LAK on r²SCAN geometries run on amorphous In-Ga-Zn oxide (In:Ga:Zn = 2:1:2), O atom (bonded to 2 In, 1 Ga and 1 Zn; 3.84 Å from the defect) at an O vacancy (charge 0; the missing O was bonded to 1 In and 2 Ga; nearest metals Ga at 1.2 Å, In at 1.9 Å, Ga at 2.1 Å, Ga at 3.3 Å and Zn at 3.4 Å) (remark: such values missed their lab check; a learned potential made the glass; it may ionize in a larger cell) finished: quadrupole coupling C_Q of ¹⁷O = 3.02 MHz
harmonic transition-state theory on RPBE//rev-vdW-DF2 run on the reaction CH3CH(CH3)NH2* → CH3C(CH3)NH2* + H* on Rh(111) finished: log10 of the forward rate constant in s⁻¹ (200 °C) = 2.0, log10 of the forward rate constant in s⁻¹ (300 °C) = 3.9, log10 of the forward rate constant in s⁻¹ (400 °C) = 5.2, log10 of the backward rate constant in s⁻¹ (300 °C, per site at unit coverages) = 6.1, log10 of the reaction probability per collision from the gas (300 °C) = -9.6
r2SCAN run on Y/Mo co-doped tetragonal ZrO2 (P42/nmc) with 12.5% Y and 6.25% Mo on the cation sites, stress-free, Zr26Y4Mo2O64 SQS supercell, one configuration (remark: the same calculation in r2SCAN+rVV10 missed its lab check; the tetragonal cell is distorted, and is tetragonal only on average) finished: mean static permittivity (at fixed strain) = 37.1, lowest principal static permittivity (at fixed strain) = 23.4, middle principal static permittivity (at fixed strain) = 40.0, highest principal static permittivity (at fixed strain) = 47.8
HSE06 (partly with r²SCAN force constants) + T-matrix and Boltzmann transport run on alpha-Al2O3, As_O, [defect] = 1×10²⁰ cm⁻³, q = -1, ignoring scattering from mobile carriers (remark: the same calculation in r2SCAN missed its lab check on dopants that give free carriers) finished: mean phonon-defect scattering rate from the mass change alone (2 THz) = 0.41 ns⁻¹, mean phonon-defect scattering rate from the mass change alone (3 THz) = 2.8 ns⁻¹, mean phonon-defect scattering rate from the mass change alone (4 THz) = 15 ns⁻¹, mean phonon-defect scattering rate from the mass change alone (6 THz) = 130 ns⁻¹, mean phonon-defect scattering rate from the mass change alone (8 THz) = 67 ns⁻¹, mean phonon-defect scattering rate from the mass change alone (12 THz) = 30 ns⁻¹
a collision-limit estimate on r²SCAN-D4//PBE0-D3(BJ) run on gas-phase reaction Si(NMe2)3(hmds) → Si(NMe2)3 + hmds, hmds: bis(trimethylsilyl)amido (remark: not checked against measurements) finished: log10 of an upper bound on the high-pressure rate constant in s⁻¹ (200 °C) = -24.3, log10 of an upper bound on the high-pressure rate constant in s⁻¹ (300 °C) = -16.0, log10 of an upper bound on the high-pressure rate constant in s⁻¹ (400 °C) = -10.3
HSE06 run on defect complex of an oxygen vacancy and an added hydrogen atom near the a-Al2O3/a-InGaZn4O7 heterointerface, within non-crystalline Al2O3, 0.4 Å from interface no. 2 (remark: one site in one model; shallow levels aren't counted; the passivant doesn't stay bonded at the defect; a nearby site is lower; a lower state of another sort isn't counted; includes a wider rearrangement of the stack) finished: stable charge across the gap of amorphous InGaZn4O7 = 3 e
r2SCAN run on indium zinc oxide (amorphous, 1 In per 5 Zn), Zn atom (bonded to 4 O; 3.53 Å from the defect) at interstitial H (charge +1; as a hydroxyl; nearest metals Zn at 2.5 Å, Zn at 2.5 Å, Zn at 2.6 Å, Zn at 2.7 Å and Zn at 2.8 Å) (remark: not checked against measurements; a learned potential made the glass; includes a lasting rearrangement of the glass; without the cell's charged background, about 0.2 eV higher per unit of positive charge; with the core hole its sign may differ) finished: initial-state Zn 1s binding-energy shift (relative to its element's mean in the defect-free film) = 0.69 eV, initial-state Zn 1s binding-energy shift (relative to the same atom without the defect) = 0.09 eV
r2SCAN run on interfacial Th in the Ir(111)/Ta-TaN(0001) coincidence interface (Ta-terminated TaN, WC structure type), 1.02 nm² of interface per solute atom, surface cell ratio 16:13, relative rotation 13.9°, residual TaN strain 2.7% / 2.7% (remark: this method missed its lab check; an idealized interface, with no sites tried inside the TaN; the host has moments that may be an artifact; the conductor would break within itself first) finished: Rice-Wang change in the work of separation per solute atom (negative if embrittling) (solute on the TaN fracture surface) = -1.09 eV, change in the work of separation per area (solute on the TaN fracture surface) = -0.17 J/m²